Crystal  Space group  System  Functional  Remark  Result
Pt2Cu  C2/m, #12  Zn replacing Cu (next to 2 Cu and 10 Pt), 8.33% Zn  r²SCAN  -  lattice constant a 9.368 Å; lattice constant b 5.463 Å; lattice constant c 6.683 Å; mean distance from the doped site to its 12 nearest neighbours 2.734 Å; change in volume per atom 0.283 %
HfTiGaSi2  Cm, #8  -  BEEF-vdW  -  density of states within about 0.4 eV of the Fermi level 0.507 states/eV per atom; energy of mixing from Hf2GaSi2 and Ti2GaSi2 in the Immm structure 12.85 meV/atom
Ti3Mo2Pt  Cmmm, #65  -  MACE-MPA-0 (machine-learned potential)  -  energy of formation -0.46 eV per atom
Ti2N(10-11)  P-31m, #162  6.5 Å film  vdW-DF2  -  work function 3.44 eV
CsYHgSe3(1 1 0)  Cmcm, #63  8.1 Å film  r²SCAN  -  ionization potential 5.39 eV
Sc4SbS3  P63/mmc, #194  neutral vacancy on the Sc sublattice (next to 6 S), 48-atom cell  HSE06  -  density of states within about 0.4 eV of the Fermi level 0.380 states/eV per atom
Co5CuGa4(1 1 0)  P4/mmm, #123  4.0 Å film  PBEsol  -  density of states within about 0.2 eV of the Fermi level 1.294 states/eV per atom; spin polarisation near the Fermi level -63.22 %; largest spin moment on one atom 1.438 μB
NiPdAl2  P21, #4  -  r²SCAN  -  density of states within about 0.4 eV of the Fermi level 0.325 states/eV per atom; energy of mixing from PdAl and NiAl in the P213 structure 32.75 meV/atom
LiInSi2O6(0 0 1)  C2/c, #15  7.6 Å film  PBEsol  -  ionization potential 6.08 eV
CuZnBi  F-43m, #216  neutral antisite Zn on the Bi sublattice, 24-atom cell, from the pure elements  PET-OMat-S (machine-learned potential)  -  defect formation energy -0.08 eV
SrYZn2Ga2  P-3m1, #164  -  mBEEF  -  density of states within about 0.2 eV of the Fermi level 0.373 states/eV per atom
W2N3  Cm, #8  Mo replacing W (site 1 of 3), 1 in 12  PBEsol+DMFT  -  largest lasting moment of a d shell in the paramagnet 0.049 μB; largest instantaneous moment of a d shell 1.661 μB
BaPt3(11-20)  R-3m, #166  4.5 Å film  HSE06  -  theoretical band gap 0.00 eV
Ba2Nb5O9  P4/mmm, #123  Hf replacing Ba, 1 in 4  mBEEF  -  density of states within about 0.4 eV of the Fermi level 0.256 states/eV per atom
Rh4Ni3Ge(1 0 0)  I4/mmm, #139  3.8 Å film  HSE03  doubtful  work function 4.75 eV
NiHfAs2(1 0 0)  P4/nmm, #129  5.7 Å film  r2SCAN+rVV10  -  surface energy 1.58 J/m²